First-principles data

With r²SCAN+rVV10, we obtain for tetragonal Ba₈As₅Se (I4̄) (remark: metallic, and in good metals electrons carry most of the heat) a Pugh's ductility index (B/G) of 1.87, a longitudinal acoustic velocity of 3.35 km/s, a transverse acoustic velocity of 1.87 km/s, a mean acoustic wave velocity of 2.09 km/s, a Debye temp. of 190 K and a κL,min of 0.37 W m-1 K-1.
Calculations on orthorhombic Co₅Si (Cmmm) with r2SCAN (remark: metallic, and in good metals electrons carry most of the heat) yield a Pugh's ductility index (B/G) of 2.00, a longitudinal acoustic velocity of 6.52 km/s, a transverse acoustic velocity of 3.57 km/s, a mean acoustic wave velocity of 3.98 km/s, a Debye temp. of 536 K and a κL,min of 1.6 W m-1 K-1.